Calculated properties

Q: What does r²SCAN ΔSCF give for an O atom (neighbours Ga at 1.83 Å (which has 4 O), Zn at 1.93 Å (3 O), In at 2.16 Å (6 O); 3.09 Å from the defect) at an O vacancy holding one H (charge -1; as H on metal; the missing O was bonded to 2 In, 1 Ga and 1 Zn; nearest metals Zn at 1.9 Å, In at 2.0 Å, In at 2.5 Å, Ga at 2.6 Å and Zn at 3.2 Å) in a-In–Ga–Zn–O with cation ratio In:Ga:Zn = 2:1:2 (remark: not checked against measurements; a learned potential made the glass; metals trap two of the electrons, and in HSE06 such forms are almost never as stable as charge +1; without the cell's charged background, about 0.2 eV higher per unit of positive charge)?
A: The ΔBE(O 1s) relative to the O mean in the defect-free film is 0.05 eV.

Q: What does CCSD(T)//ωB97X-D3(BJ) give for the gas-phase dissociative ionization e⁻ + AlF3(NCMe) → AlF2(NCMe) + F⁺ + 2 e⁻ (NCMe: acetonitrile) (remark: not checked against measurements)?
A: The 0 K thermochemical threshold energy is 24.54 eV.

Task: estimate the r²SCAN-D4//ωB97X-D3(BJ) result for the reactant-side complex (gas-phase insertion, Al(CH3)2Cl + SiCl2 → Al(SiCl2CH3)(CH3)Cl) (singlet) (remark: not checked against measurements).
Answer: ΔH_298 with respect to the isolated reactants -86.0 kJ mol⁻¹

Q: What does r²SCAN give for the tin-vacancy pair (Sn_Si–V_O) in alpha-quartz SiO2 in P3_221 (charge +2, atom: O with 1 Si at 1.63 Å and 1 Sn at 1.93 Å, 1.9 Å from the defect)?
A: The ground-state q_Bader(O) is -1.36 e and the change in O Bader charge relative to the perfect crystal is 0.26 e.